[PBEsol+DMFT] orthorhombic TiFeSi in Pnma, No. 62: largest persistent d-electron local moment in the paramagnet = 0.107 Bohr magnetons, largest instantaneous d-shell magnetic moment = 1.680 Bohr magnetons, quasiparticle mass renormalization = 1.253
[hybrid DFT (HSE06)] tetragonal SrIr2Si2(100) surface in I4/mmm, No. 139, 12.3 Å film (remark: doubtful: it includes the strain energy of another functional's geometry): γ_surf = 1.78 J/m2
[DFT (r2SCAN)] In3Ga3Al2N8 in C222, Hg substituting for Al, 1 in 4: unit cell dimension a = 9.441 Å, cell length b = 9.364 Å, c lattice constant = 4.685 Å, average distance from the dopant site to its 4 nearest neighbors = 2.264 Å, change in cell volume per atom = 2.966 %
[DFT (LDA)] monoclinic ordered CsK0.5Rb0.5TeSe2 in Cm, No. 8 (remark: doubtful: it includes the strain energy of another functional's geometry): E_f = -0.82 eV per atom
[OFR2] monoclinic ordered TaWSe3.5Te0.5 in Pm, No. 6, neutral Te-on-Ta antisite (Te_Ta) (next to 6 Se), 24-atom cell, from the pure elements (remark: doubtful: it includes the strain energy of another functional's geometry): formation energy E_f = 4.92 eV
[hybrid DFT (HSE06)] BaIrAs2 in Cmcm, (100) surface, 11.5 Å film: E_vac − E_F = 3.38 eV
[DFT-PBEsol] YAg2In, thin (110)-oriented layer, about 10 Å thick, with Cu for the outermost Ag: mean nearest-neighbour distance = 2.816 Å, geometric thickness (center to center of the outermost atoms) = 7.585 Å, distance from a substituted site to the nearest host atom in the film = 2.709 Å
[r2SCAN+SOC] monoclinic Zr2PtGe(010) surface in P21/m, No. 11, 3.9 Å film: γ_surf = 1.86 J/m2
[TPSS] cubic Sc4C3 in I-43d, No. 220, Fe dopant on a Sc site (Fe_Sc), 1 in 16: net spin magnetization integrated over the cell = 3.074 Bohr magnetons, largest atomic spin magnetic moment = 2.050 Bohr magnetons
[DFT-PBEsol] TiMnRhGe in F-43m: softest optical mode frequency at q = 0 (negative if unstable) = 216.8 1/cm
[DFT (r2SCAN)] monoclinic V9Ir(100) surface in C2/m, No. 12, 6.0 Å film (remark: doubtful: it includes the strain energy of another functional's geometry): γ_surf = 3.28 J/m2
[hybrid DFT (HSE06)] rhombohedral Mg2Pb2SnS5(11-20) surface in R-3m, No. 166, 3.9 Å film: calculated direct gap E_g,dir = 2.908 eV
[hybrid DFT (HSE06)] AsP, Sb dopant on an As site (Sb_As) in a sheet, 1 in 16: ΔE_sub = 0.25 eV
[optB88-vdW] tetragonal Pt8Al21 in I41/a, No. 88, Co dopant on a Pt site (Co_Pt) (10-fold site), 1 in 16: density of states within about 0.4 eV of the Fermi energy = 0.216 states/eV per atom
[DFT-PBEsol] 2H-GaAs, Pt dopant on a Ga site (Pt_Ga), 4.17% Pt (remark: doubtful: the moment doesn't fit the electron count, so bands are partly filled on this k-mesh): net spin magnetization integrated over the cell = 1.248 Bohr magnetons, largest atomic spin magnetic moment = 0.260 Bohr magnetons
[SevenNet-0 (machine-learned potential)] trigonal Zr3Ta2AlC2 in P3m1, No. 156: modulus of rigidity (Hill average) = 47.41 GPa, Hill-averaged Young's modulus = 126.9 GPa, elastic tensor component C11 = 202.9 GPa, elastic tensor component C12 = 99.67 GPa, elastic tensor component C13 = 93.58 GPa, elastic tensor component C33 = 198.0 GPa
[DFT-PBEsol] orthorhombic Li2ZrO3(010) surface in Cmmm, No. 65, 4.7 Å film: CBM depth below vacuum = 2.23 eV
[DFT (r2SCAN)] Ti3Ga2N in P4132, (001) surface, 5.1 Å film: mean nearest-neighbour distance = 2.171 Å, slab thickness between the outermost nuclei = 4.438 Å, shortest interatomic distance = 1.876 Å
[DFT-PBEsol] Ti2Co3Ni in R-3m, Hf substituting for Ti, 1 in 8: ΔE_sub = -0.28 eV
[hybrid DFT (HSE06)] cubic WRh7 in Fm-3m, No. 225, neutral W-on-Rh antisite (W_Rh) (next to 12 Rh), 32-atom cell: density of states within about 0.4 eV of the Fermi energy = 0.564 states/eV per atom
[DFT (LDA)] SrZnO2 in P3121: effective mass of electrons = 0.35 m0
[DFT (r2SCAN)] Ir3Rh2 in I4/mmm, neutral Ir vacancy (next to 4 Ir and 8 Rh), 25-atom cell: density of states within about 0.4 eV of the Fermi energy = 1.029 states/eV per atom
[SCAN+rVV10] orthorhombic TaNb2Mo3 in Cmm2, No. 35: density of states within about 0.4 eV of the Fermi energy = 0.702 states/eV per atom
[vdW-DF-cx] hexagonal ZnSe, Re dopant on a Zn site (Re_Zn), 1 in 24 (remark: doubtful: the moment doesn't fit the electron count, so bands are partly filled on this k-mesh): calculated largest spacing between adjacent energy levels near the Fermi level = 1.035 eV, calculated ε(lowest unoccupied) − ε(highest occupied) = 0.000 eV; vs experimental value: undoped ZnSe (wurtzite, P63mc): band gap = 2.8 eV
[PBEsol+SOC] PuOF in P4/nmm, (100) surface, 7.8 Å film (remark: doubtful): E_vac − E_F = 2.41 eV
[DFT-PBEsol] Y5Ir2In4 in Pbam, neutral In-on-Ir antisite, 44-atom cell: density of states within about 0.4 eV of the Fermi energy = 0.571 states/eV per atom
[DFT-PBEsol] tetragonal Cu4As in I4/m, No. 87: E_f = 0.04 eV per atom
[r2SCAN+rVV10] trigonal Ta2WSe2Te4 in P3m1, No. 156, neutral Ta-on-Te antisite (Ta_Te) (site 3 of 4), 36-atom cell (remark: doubtful: the cells may differ in a second way, such as a distortion that only some of them made, so their differences needn't come from the stated change): density of states within about 0.4 eV of the Fermi energy = 0.427 states/eV per atom
[SOGGA] monoclinic As2Se3 in C2/m, No. 12, vanadium dopant on an As site (3-fold site), 1 in 12: net spin magnetization integrated over the cell = 2 Bohr magnetons, largest atomic spin magnetic moment = 1.860 Bohr magnetons
[DFT (LDA)] tetragonal KLaTi2O6 in P4/mmm, No. 123, N dopant on an O site (N_O) (site 2 of 3), 8.33% N: net spin magnetization integrated over the cell = 1 Bohr magnetons, largest atomic spin magnetic moment = 0.748 Bohr magnetons
[HSE06+D3(BJ)] GeSeTe in P3m1 (remark: doubtful: it includes the strain energy of another functional's geometry): E_f = -0.01 eV per atom
[hybrid DFT (HSE06)] tetragonal MgLaGa2Al(100) surface in I-4m2, No. 119, 6.5 Å film: density of states within about 0.2 eV of the Fermi energy = 0.601 states/eV per atom